Calculated properties

crystal & system & theory & remark & 0 K bond dissociation energy [eV] \\
\hline
removal of one fluorine atom from an isolated TiHF$_3$ molecule to leave TiHF$_2$ & - & CCSD(T)//ωB97X-D3(BJ) & not checked against measurements & 6.03 \\
the gas-phase dissociation YCl3(NH3) → YCl2(NH3) + Cl & - & CCSD(T)//ωB97X-D3(BJ) & not checked against measurements & 5.69 \\
loss of SH from As(SH)$_3$ to give As(SH)$_2$ in the gas phase & - & ωB97M-V//ωB97X-D3(BJ) & not checked against measurements & 2.44 \\
gas-phase dissociation ReO(NMe2) → ReO + NMe2 & - & ωB97M-V//ωB97X-D3(BJ) & not checked against measurements; a ground state's spin is unsure; lacks the spin-orbit correction & 3.87 \\
the gas-phase dissociation Rh(MeCp)(CO)2 → Rh(MeCp)(CO) + CO & - & PBE0-D3(BJ)//ωB97X-D3(BJ) & not checked against measurements; a ground state's spin is unsure & 2.40 \\
removal of one chlorine atom from an isolated ClCN molecule to leave CN & parent molecule: cyanogen chloride & B2GP-PLYP-D3(BJ)//ωB97X-D3(BJ) & not checked against measurements & 4.48 \\
gas-phase dissociation AlMe(SiH3) → Al(SiH3) + CH3 & - & PBE0-D3(BJ)//ωB97X-D3(BJ) & not checked against measurements & 2.18 \\
gas-phase dissociation SnMeI3 → SnMeI2 + I & - & CCSD(T)//ωB97X-D3(BJ) & not checked against measurements & 2.52 \\
the gas-phase dissociation PHBr → PBr + H & - & PBE0-D3(BJ)//ωB97X-D3(BJ) & not checked against measurements & 2.97 \\
gas-phase dissociation PhCF3 → C7H5F2 (SMILES F[C](F)c1ccccc1) + F & parent molecule: trifluoromethylbenzene & B2GP-PLYP-D3(BJ)//ωB97X-D3(BJ) & not checked against measurements; spin-contaminated & 5.15 \\
removal of one hydrogen atom from an isolated SnHCl$_2$ molecule to leave SnCl$_2$ & - & CCSD(T)//ωB97X-D3(BJ) & not checked against measurements & 1.00 \\
gas-phase dissociation HMe-amd → CH3NHC(CH3)NCH2 + H & parent molecule: N,N'-dimethylacetamidine & PBE0-D3(BJ)//ωB97X-D3(BJ) & not checked against measurements & 3.47 \\
the gas-phase dissociation Ir(EtCp)(C2H4)2 → Ir(EtCp)(C2H4) + C2H4 & - & ωB97M-V//ωB97X-D3(BJ) & not checked against measurements & 2.07 \\
gas-phase dissociation InEt2(hmds) → InEt2 + hmds & hmds: bis(trimethylsilyl)amido & r²SCAN-D4//ωB97X-D3(BJ) & not checked against measurements & 3.37 \\
the gas-phase dissociation FeOCl → FeO + Cl & - & PBE0-D3(BJ)//ωB97X-D3(BJ) & not checked against measurements; the double hybrid and the other functionals disagree; a ground state's spin is unsure & 3.99 \\
removal of one oxygen atom from an isolated SOF$_4$ molecule to leave SF$_4$ & - & CCSD(T)//ωB97X-D3(BJ) & not checked against measurements & 3.69 \\